Computed values

scalar-relativistic Hartree-Fock run on C + Os system (two neutral atoms in free space), lowest electronic state found, relative to the separate atoms (remark: not checked against measurements) finished: interaction potential at an internuclear distance of 0.5 Å = 695.2 eV, interaction potential at an internuclear distance of 0.6 Å = 386.5 eV, interaction potential at an internuclear distance of 0.7 Å = 220.9 eV
scalar-relativistic CCSD(T) run on N + Hf system (two neutral atoms in free space), lowest electronic state found, relative to the separate atoms (remark: not checked against measurements; lacks spin-orbit coupling, which matters here) finished: interaction potential at an internuclear distance of 1.5 Å = -3.812 eV
scalar-relativistic ωB97M-V run on Li + Ti system (two neutral atoms in free space), lowest electronic state found, relative to the separate atoms (remark: not checked against measurements) finished: interaction potential at an internuclear distance of 0.7 Å = 72.80 eV, interaction potential at an internuclear distance of 0.8 Å = 46.74 eV, interaction potential at an internuclear distance of 0.9 Å = 29.73 eV, interaction potential at an internuclear distance of 1 Å = 18.89 eV, interaction potential at an internuclear distance of 1.1 Å = 12.18 eV, interaction potential at an internuclear distance of 1.2 Å = 8.097 eV
scalar-relativistic PBE0 run on Hf + Bi system (two neutral atoms in free space), lowest electronic state found, relative to the separate atoms (remark: not checked against measurements; lacks spin-orbit coupling, which matters here) finished: interaction potential at an internuclear distance of 2 Å = 3.486 eV, interaction potential at an internuclear distance of 2.2 Å = -0.489 eV, interaction potential at an internuclear distance of 2.4 Å = -2.017 eV
scalar-relativistic MP2 run on Kr + Cs system (two neutral atoms in free space), lowest electronic state found, relative to the separate atoms (remark: not checked against measurements) finished: interaction potential at an internuclear distance of 0.9 Å = 393.2 eV, interaction potential at an internuclear distance of 1 Å = 266.1 eV, interaction potential at an internuclear distance of 1.1 Å = 186.3 eV, interaction potential at an internuclear distance of 1.2 Å = 132.6 eV, interaction potential at an internuclear distance of 1.3 Å = 95.53 eV, interaction potential at an internuclear distance of 1.4 Å = 69.58 eV
scalar-relativistic MP2 run on Kr + Au system (two neutral atoms in free space), lowest electronic state found, relative to the separate atoms (remark: not checked against measurements) finished: interaction potential at an internuclear distance of 1.8 Å = 7.314 eV, interaction potential at an internuclear distance of 2 Å = 3.025 eV, interaction potential at an internuclear distance of 2.2 Å = 1.265 eV, interaction potential at an internuclear distance of 2.4 Å = 0.547 eV, interaction potential at an internuclear distance of 2.6 Å = 0.237 eV, interaction potential at an internuclear distance of 2.8 Å = 0.088 eV
scalar-relativistic PBE0 run on I + Bi system (two neutral atoms in free space), lowest electronic state found, relative to the separate atoms (remark: not checked against measurements) finished: interaction potential at an internuclear distance of 0.4 Å = 9317.8 eV, interaction potential at an internuclear distance of 0.45 Å = 6566.6 eV, interaction potential at an internuclear distance of 0.5 Å = 4790.3 eV, interaction potential at an internuclear distance of 0.6 Å = 2697.1 eV, interaction potential at an internuclear distance of 0.7 Å = 1579.9 eV, interaction potential at an internuclear distance of 0.8 Å = 973.3 eV
scalar-relativistic CCSD(T) run on Ar + K system (two neutral atoms in free space), lowest electronic state found, relative to the separate atoms (remark: not checked against measurements) finished: interaction potential at an internuclear distance of 2.8 Å = 0.255 eV, interaction potential at an internuclear distance of 3 Å = 0.146 eV, interaction potential at an internuclear distance of 3.25 Å = 0.082 eV, interaction potential at an internuclear distance of 3.5 Å = 0.050 eV
scalar-relativistic PBE0 run on Al + Rb system (two neutral atoms in free space), lowest electronic state found, relative to the separate atoms (remark: not checked against measurements) finished: interaction potential at an internuclear distance of 1.1 Å = 73.51 eV, interaction potential at an internuclear distance of 1.2 Å = 51.44 eV, interaction potential at an internuclear distance of 1.3 Å = 35.89 eV, interaction potential at an internuclear distance of 1.4 Å = 25.10 eV, interaction potential at an internuclear distance of 1.5 Å = 17.68 eV, interaction potential at an internuclear distance of 1.6 Å = 12.57 eV
scalar-relativistic MP2 run on an isolated pair of neutral C and Ta atoms, lowest electronic state found, relative to the separate atoms (remark: not checked against measurements) finished: interaction potential at an internuclear distance of 0.2 Å = 6990.7 eV, interaction potential at an internuclear distance of 0.25 Å = 4249.2 eV, interaction potential at an internuclear distance of 0.3 Å = 2767.4 eV, interaction potential at an internuclear distance of 0.35 Å = 1867.5 eV, interaction potential at an internuclear distance of 0.4 Å = 1290.2 eV, interaction potential at an internuclear distance of 0.45 Å = 913.7 eV
scalar-relativistic PBE0 run on F + Pt system (two neutral atoms in free space), lowest electronic state found, relative to the separate atoms (remark: not checked against measurements; lacks spin-orbit coupling, which matters here) finished: interaction potential at an internuclear distance of 1.4 Å = 3.527 eV, interaction potential at an internuclear distance of 1.5 Å = -0.064 eV, interaction potential at an internuclear distance of 1.6 Å = -1.999 eV
scalar-relativistic CCSD(T) run on Al + Ni system (two neutral atoms in free space), lowest electronic state found, relative to the separate atoms (remark: not checked against measurements) finished: interaction potential at an internuclear distance of 2 Å = -1.839 eV
scalar-relativistic MP2 run on I + Os system (two neutral atoms in free space), lowest electronic state found, relative to the separate atoms (remark: not checked against measurements) finished: interaction potential at an internuclear distance of 1.1 Å = 209.7 eV
scalar-relativistic ωB97M-V run on an isolated pair of neutral S and Te atoms, lowest electronic state found, relative to the separate atoms (remark: not checked against measurements) finished: interaction potential at an internuclear distance of 1.3 Å = 43.02 eV, interaction potential at an internuclear distance of 1.4 Å = 27.16 eV, interaction potential at an internuclear distance of 1.5 Å = 16.12 eV, interaction potential at an internuclear distance of 1.6 Å = 8.606 eV, interaction potential at an internuclear distance of 1.8 Å = 0.389 eV, interaction potential at an internuclear distance of 2 Å = -2.743 eV
scalar-relativistic CCSD(T) run on Co + Y system (two neutral atoms in free space), lowest electronic state found, relative to the separate atoms (remark: not checked against measurements) finished: interaction potential at an internuclear distance of 2 Å = -1.671 eV
scalar-relativistic LDA run on Tc + Tl system (two neutral atoms in free space), lowest electronic state found, relative to the separate atoms (remark: not checked against measurements; lacks spin-orbit coupling, which matters here) finished: interaction potential at an internuclear distance of 1.8 Å = 7.788 eV, interaction potential at an internuclear distance of 2 Å = 1.286 eV, interaction potential at an internuclear distance of 2.2 Å = -1.366 eV, interaction potential at an internuclear distance of 2.4 Å = -2.239 eV
scalar-relativistic r2SCAN run on Zn + Pd system (two neutral atoms in free space), lowest electronic state found, relative to the separate atoms (remark: not checked against measurements) finished: interaction potential at an internuclear distance of 2.2 Å = -1.404 eV
scalar-relativistic ωB97M-V run on He + Nb system (two neutral atoms in free space), lowest electronic state found, relative to the separate atoms (remark: not checked against measurements) finished: interaction potential at an internuclear distance of 1.3 Å = 5.091 eV, interaction potential at an internuclear distance of 1.4 Å = 3.092 eV, interaction potential at an internuclear distance of 1.5 Å = 1.837 eV, interaction potential at an internuclear distance of 1.6 Å = 1.069 eV, interaction potential at an internuclear distance of 1.8 Å = 0.356 eV, interaction potential at an internuclear distance of 2 Å = 0.149 eV
scalar-relativistic Hartree-Fock run on an isolated pair of neutral He and Ne atoms, lowest electronic state found, relative to the separate atoms (remark: the same calculation in r2SCAN missed its lab check on noble gases' repulsion below 80 eV) finished: interaction potential at an internuclear distance of 2 Å = 0.146 eV, interaction potential at an internuclear distance of 2.2 Å = 0.060 eV, interaction potential at an internuclear distance of 2.4 Å = 0.024 eV
scalar-relativistic MP2 run on an isolated pair of neutral Kr and La atoms, lowest electronic state found, relative to the separate atoms (remark: not checked against measurements) finished: interaction potential at an internuclear distance of 0.4 Å = 5430.9 eV, interaction potential at an internuclear distance of 0.45 Å = 3861.7 eV, interaction potential at an internuclear distance of 0.5 Å = 2850.4 eV, interaction potential at an internuclear distance of 0.7 Å = 984.2 eV, interaction potential at an internuclear distance of 0.8 Å = 597.9 eV, interaction potential at an internuclear distance of 0.9 Å = 384.6 eV
scalar-relativistic r2SCAN run on Ne + Pt system (two neutral atoms in free space), lowest electronic state found, relative to the separate atoms (remark: not checked against measurements) finished: interaction potential at an internuclear distance of 0.6 Å = 636.5 eV, interaction potential at an internuclear distance of 0.7 Å = 368.4 eV, interaction potential at an internuclear distance of 0.8 Å = 223.0 eV
scalar-relativistic CCSD(T) run on an isolated pair of neutral F and V atoms, lowest electronic state found, relative to the separate atoms (remark: not checked against measurements; less sure, as one determinant describes the pair poorly) finished: interaction potential at an internuclear distance of 0.2 Å = 4287.6 eV
scalar-relativistic CCSD(T) run on K + Mo system (two neutral atoms in free space), lowest electronic state found, relative to the separate atoms (remark: not checked against measurements; less sure, as one determinant describes the pair poorly) finished: interaction potential at an internuclear distance of 2.2 Å = 1.460 eV, interaction potential at an internuclear distance of 2.4 Å = 0.494 eV, interaction potential at an internuclear distance of 2.6 Å = -0.109 eV, interaction potential at an internuclear distance of 2.8 Å = -0.473 eV, interaction potential at an internuclear distance of 3 Å = -0.669 eV
scalar-relativistic LDA run on an isolated pair of neutral Kr and Pd atoms, lowest electronic state found, relative to the separate atoms (remark: not checked against measurements) finished: interaction potential at an internuclear distance of 2.2 Å = -0.522 eV, interaction potential at an internuclear distance of 2.4 Å = -0.704 eV
scalar-relativistic ωB97M-V run on an isolated pair of neutral P and Ni atoms, lowest electronic state found, relative to the separate atoms (remark: not checked against measurements) finished: interaction potential at an internuclear distance of 1.8 Å = -1.529 eV
scalar-relativistic LDA run on Co + Au system (two neutral atoms in free space), lowest electronic state found, relative to the separate atoms (remark: not checked against measurements) finished: interaction potential at an internuclear distance of 1.4 Å = 22.49 eV, interaction potential at an internuclear distance of 1.5 Å = 12.88 eV, interaction potential at an internuclear distance of 1.6 Å = 6.721 eV, interaction potential at an internuclear distance of 1.8 Å = 0.290 eV, interaction potential at an internuclear distance of 2 Å = -2.293 eV, interaction potential at an internuclear distance of 2.2 Å = -3.058 eV
scalar-relativistic MP2 run on Si + S system (two neutral atoms in free space), lowest electronic state found, relative to the separate atoms (remark: not checked against measurements; less sure, as one determinant describes the pair poorly) finished: interaction potential at an internuclear distance of 0.35 Å = 1457.8 eV
scalar-relativistic LDA run on C + Cl system (two neutral atoms in free space), lowest electronic state found, relative to the separate atoms (remark: not checked against measurements) finished: interaction potential at an internuclear distance of 0.35 Å = 728.5 eV, interaction potential at an internuclear distance of 0.4 Å = 518.3 eV, interaction potential at an internuclear distance of 0.45 Å = 380.3 eV, interaction potential at an internuclear distance of 0.5 Å = 287.6 eV, interaction potential at an internuclear distance of 0.6 Å = 177.2 eV, interaction potential at an internuclear distance of 0.7 Å = 111.9 eV
scalar-relativistic CCSD(T) run on O + K system (two neutral atoms in free space), lowest electronic state found, relative to the separate atoms (remark: not checked against measurements) finished: interaction potential at an internuclear distance of 0.1 Å = 11206.8 eV, interaction potential at an internuclear distance of 0.125 Å = 7870.5 eV, interaction potential at an internuclear distance of 0.15 Å = 5809.0 eV, interaction potential at an internuclear distance of 0.2 Å = 3432.4 eV, interaction potential at an internuclear distance of 0.25 Å = 2160.7 eV, interaction potential at an internuclear distance of 0.3 Å = 1433.0 eV
scalar-relativistic r2SCAN run on Zn + Ta system (two neutral atoms in free space), lowest electronic state found, relative to the separate atoms (remark: not checked against measurements) finished: interaction potential at an internuclear distance of 0.8 Å = 428.9 eV, interaction potential at an internuclear distance of 0.9 Å = 255.8 eV
scalar-relativistic PBE0 run on Cd + Pt system (two neutral atoms in free space), lowest electronic state found, relative to the separate atoms (remark: not checked against measurements) finished: interaction potential at an internuclear distance of 0.9 Å = 463.4 eV, interaction potential at an internuclear distance of 1 Å = 293.0 eV
scalar-relativistic LDA run on single gas-phase pair of neutral Li atoms, lowest electronic state found, relative to the separate atoms (remark: not checked against measurements) finished: interaction potential at an internuclear distance of 0.25 Å = 201.3 eV, interaction potential at an internuclear distance of 0.3 Å = 145.9 eV, interaction potential at an internuclear distance of 0.35 Å = 108.2 eV, interaction potential at an internuclear distance of 0.4 Å = 81.30 eV, interaction potential at an internuclear distance of 0.45 Å = 61.72 eV, interaction potential at an internuclear distance of 0.5 Å = 47.27 eV